Calculated properties

Calculations on gadolinium titanate (Fd-3m, no. 227) with r²SCAN yield a largest altermagnetic splitting of 0.18 eV, a mean altermagnetic splitting of 0.029 eV and a lead of the best altermagnetic order over the best other of -0.1 meV per magnetic atom. Calculations on LaMoO3 (Pnma) with r2SCAN+U yield a largest altermagnetic splitting of 0.16 eV, a mean altermagnetic splitting of 0.017 eV and a lead of the best altermagnetic order over the best other of 11.0 meV per magnetic atom. With r²SCAN, we obtain for orthoferrite TbFeO3 a largest altermagnetic splitting of 0.08 eV, a mean altermagnetic splitting of 0.016 eV and a lead of the best altermagnetic order over the best other of 36.8 meV per magnetic atom. With r2SCAN+U, we obtain for orthorhombic YFeO3 (Pnma) a largest altermagnetic splitting of 0.14 eV, a mean altermagnetic splitting of 0.020 eV and a lead of the best altermagnetic order over the best other of 28.2 meV per magnetic atom. Calculations on Ca2MoO4 (Pbca) with r²SCAN yield a largest altermagnetic splitting of 0.13 eV, a mean altermagnetic splitting of 0.029 eV and a lead of the best altermagnetic order over the best other of 0.0 meV per magnetic atom. With r²SCAN, we obtain for Sm3FeAlS7 (P63, no. 173) a largest altermagnetic splitting of 0.10 eV, a mean altermagnetic splitting of 0.018 eV and a lead of the best altermagnetic order over the best other of 0.0 meV per magnetic atom. Calculations on TlFeO3 (Pnma, no. 62) with r2SCAN+U yield a largest altermagnetic splitting of 0.20 eV, a mean altermagnetic splitting of 0.024 eV and a lead of the best altermagnetic order over the best other of 23.3 meV per magnetic atom. With r2SCAN+U+rVV10, we obtain for Co(NO3)2·2H2O (P21/c, no. 14) a largest altermagnetic splitting of 0.08 eV, a mean altermagnetic splitting of 0.013 eV and a lead of the best altermagnetic order over the best other of 0.0 meV per magnetic atom. With r2SCAN+U, we obtain for CrF3 (Imma) a largest altermagnetic splitting of 0.08 eV, a mean altermagnetic splitting of 0.013 eV and a lead of the best altermagnetic order over the best other of 1.8 meV per magnetic atom.